Formula; Space group; Functional; Result; observed
Li2SiTeO6; Pnn2; r²SCAN+rVV10; bulk modulus 150 GPa; -
Ti3Rh3As2Te; Imm2; DFT (r2SCAN); net spin moment 0.11 μ_B/atom; -
Rb4Cr6S7; Amm2; r²SCAN+rVV10; "mass per unit volume 3.50 g/cm³; decomposition energy ΔE_d (compound minus competing phases) 50 meV/atom; cohesive energy per atom 3.78 eV atom⁻¹"; -
GdAg3In2; R3m; DFT (r2SCAN); "largest atom-resolved magnetic moment 7.28 μ_B; saturation magnetic polarisation J_s 0.70 T; magnitude of the spin polarization at the Fermi level 7 %; energy by which FM order is favored over the best competing order 9 meV per magnetic atom"; -
Li7Si2O6(AsO4); Cm; the RPA on the volume (on PBEsol's orbitals); V_0 (RPA) 10.03 Å3/atom; -
SeBr2; R-3; hybrid DFT (HSE06); calculated lowest direct bandgap 2.61 eV; -
Cu4NiO5; C2/m; DFT (r2SCAN); calculated lowest direct bandgap 0.81 eV; -
PH2Cl2; P1; r²SCAN+D4; formation energy from the elements -0.47 eV atom⁻¹; -
Mn3O2S; C2221; DFT-PBE; energy by which FM order is favored over the best competing order -428 meV per magnetic atom; -
Ac2NiFeO6; Fm-3m; r²SCAN+U; "largest atom-resolved magnetic moment 3.73 μ_B; saturation magnetic polarisation J_s 0.57 T; magnitude of the spin polarization at the Fermi level 100 %; energy by which FM order is favored over the best competing order 42 meV per magnetic atom"; -
NaFeO3; Pm-3m; r²SCAN+U; net spin moment 0.87 μ_B/atom; -
rutile-type VF2; -; DFT-PBE; "mass per unit volume 3.87 g/cm³; decomposition energy ΔE_d (compound minus competing phases) 102 meV/atom; cohesive energy per atom 5.02 eV atom⁻¹"; density = 3960 kg/m³, or 3.96 g/cm³ (tetragonal)